Compound	Space group	System	Theory	Result
hexagonal TiBaO3	No. 194	same cell size and shape as BaMnO3	GGA-PBE	mean distance to the nearest neighbour 2.143 Å; mean distance from the Ti site to its 6 nearest neighbours 1.958 Å
tetragonal ordered Cd0.25Zn0.75O	No. 121	same cell size and shape as MgZn3O4	r²SCAN	mean distance to the nearest neighbour 1.949 Å; mean distance from the Cd site to its 4 nearest neighbours 2.138 Å
monoclinic Pb5Ge7	No. 8	same cell size and shape as Sn5Ge7	GGA-PBEsol	mean distance to the nearest neighbour 2.677 Å; mean distance from the Pb site to its 4 nearest neighbours 3.076 Å
Mo2S3Se	P3m1	+1% uniaxial strain along [11-20], other dimensions held	PBE+D3(BJ)	mean distance to the nearest neighbour 2.421 Å; shortest distance from Mo to its first shell of neighbours 2.396 Å; longest distance from Mo to its first shell of neighbours 2.523 Å
tetragonal AlCoNiTi	No. 99	same cell size and shape as TiRhCoAl	GGA-PBE	mean distance to the nearest neighbour 2.572 Å; mean distance from the Ni site to its 14 nearest neighbours 2.768 Å
Bi2S3	-	ultrathin sheet, same cell size and shape as Bi2Se3	GGA-PBE	mean distance to the nearest neighbour 2.824 Å; height between the outermost atoms 6.395 Å; mean distance from the S site to its first shell of neighbours 2.901 Å
Sb2SSeI2	Pmn21	+1.8% shear strain between [100] and [001]	PBE+D3(BJ)	mean distance to the nearest neighbour 2.761 Å; shortest distance from I to its first shell of neighbours 3.118 Å; longest distance from I to its first shell of neighbours 3.159 Å
WMoS2Te2	-	ultrathin sheet	r²SCAN	mean distance to the nearest neighbour 2.518 Å; height between the outermost atoms 3.361 Å; lattice constant a 3.366 Å; lattice constant b 5.833 Å; mean distance from the Mo site to its 3 nearest neighbours 2.445 Å
lacunar spinel AlMo4S8	No. 216	(001) in-plane biaxial strain of +1.5%, no out-of-plane cell relaxation	GGA-PBEsol	mean distance to the nearest neighbour 2.320 Å; shortest distance from Al to its first shell of neighbours 2.291 Å; longest distance from Al to its first shell of neighbours 2.291 Å
GaWN2	P63/mmc	on the lattice of FeWN2	GGA-PBEsol	mean distance to the nearest neighbour 2.103 Å; mean distance from the Ga site to its 6 nearest neighbours 2.094 Å
tetragonal PbMgS2	No. 115	same cell size and shape as MgHgS2	GGA-PBEsol	mean distance to the nearest neighbour 2.421 Å; mean distance from the Pb site to its 4 nearest neighbours 2.683 Å
orthorhombic SnBaO3	No. 74	same cell size and shape as BaPbO3	GGA-PBE	mean distance to the nearest neighbour 2.329 Å; mean distance from the Sn site to its 6 nearest neighbours 2.185 Å
rhombohedral SnCu2GeO6	No. 146	same cell size and shape as Cd2SnGeO6	GGA-PBE	mean distance to the nearest neighbour 2.023 Å; mean distance from the Cu site to its first shell of neighbours 2.200 Å
ZnTe	F-43m	+3% uniaxial strain along [110], other dimensions held	GGA-PBE	mean distance to the nearest neighbour 2.691 Å; shortest distance from Zn to its first shell of neighbours 2.691 Å; longest distance from Zn to its first shell of neighbours 2.716 Å
AuLuSSe	R3m	on the lattice of AuInSSe	GGA-PBE	mean distance to the nearest neighbour 2.663 Å; mean distance from the Lu site to its 6 nearest neighbours 2.752 Å
monoclinic Ti2Hf2Si3Ge	No. 6	[001]–[010] shear strain: +5.4%	GGA-PBE	mean distance to the nearest neighbour 2.530 Å; shortest distance from Ge to its first shell of neighbours 2.526 Å; longest distance from Ge to its first shell of neighbours 2.896 Å